Calculated properties

MACE-MPA-0 (machine-learned potential) gives USn (space group R-3m) (+1.6% uniaxial strain along [0001]) (remark: without LO-TO splitting) a highest optical phonon frequency at Γ of 135 cm-1.
MACE-MPA-0 (machine-learned potential) predicts that MnFe₃B₄ (manganese iron boride) (space group #25) has a cell volume per atom of 7.8 A^3/atom.
HLE17 gives YCuF6 (space group R-3) a magnetic moment of 0.25 Bohr magnetons per atom.
PET-OMAD-S (machine-learned potential) gives B₂CaTe₄ (space group #87) an elastic modulus C44 of 3.14 GPa and a ν (Hill average) of 0.321.
HSE06 hybrid DFT predicts that intermetallic TaV₅Nb (space group #2) (under 5 GPa pressure) has a calculated band-gap energy of 0.00 eV.
DFT-LDA predicts that NiTe2 (space group R-3m) has a DOS near E_F (about ±0.2 eV) of 0.636 states/eV per atom and a ⟨v_F⟩ of 4.698 10⁵ m/s.
PBEsol+DMFT gives intermetallic CrAu₅ (space group #12) a largest screened d-shell local moment in the paramagnetic phase of 4.421 μB and a largest instantaneous d-shell magnetic moment of 4.491 μB.
EAM (force field) predicts that intermetallic Co₂NiPt₃ (space group #156) has a polycrystalline shear modulus in the Voigt-Reuss-Hill approximation of 59.61 GPa, a VRH Young's modulus of 164.2 GPa, an elastic modulus C11 of 318.0 GPa, an elastic modulus C12 of 205.9 GPa, an elastic modulus C13 of 168.3 GPa and an elastic modulus C33 of 293.1 GPa.
GGA-PBEsol gives Rh (space group #225) ((110) in-plane biaxial strain of -1%) a DOS near E_F (about ±0.2 eV) of 1.269 states/eV per atom, a ⟨v_F⟩ of 6.242 10⁵ m/s, an E_strain of 5.456 meV atom⁻¹ and a ⟨σ_∥⟩ (tension positive) of -6.526 GPa.
WC gives intermetallic CoPd₄ (space group #87) (spin polarisation off) (remark: doubtful: it includes the strain energy of another functional's geometry) a relative energy (reference: run with ferromagnetic initial moments) of 583.8 meV per Co atom.
GGA-PBEsol predicts that RuPt₃Ni₄Ge₄ (ruthenium platinum nickel germanide) (space group #156) has an E_form of -0.24 eV/atom.
HSE12s gives intermetallic IrPd₃ (space group #221) (lattice fixed to that of IrRh₃) (remark: doubtful) a DOS near E_F (about ±0.2 eV) of 0.686 states/eV per atom and a ⟨v_F⟩ of 5.779 10⁵ m/s.
M06-SX predicts that Cd2Hg2Zn4SeS7 (space group Pm) (+4.5% shear strain between [010] and [001]) has a calculated minimum direct band gap of 1.834 eV.
vdW-DF3-opt1 gives Hg2Sn2SeTe3 (space group C2/m) (on the lattice of Pb2Sn2SeTe3) a DOS near E_F (about ±0.2 eV) of 0.422 states/eV per atom.
GGA-PBEsol gives intermetallic Sc₂RhCoGa₄ (space group #38) an E_form of -0.68 eV/atom.
MACE-MPA-0 (machine-learned potential) predicts that TiW3Si2C6 (space group P3m1) (remark: without LO-TO splitting) has a highest optical phonon frequency at Γ of 695 cm-1.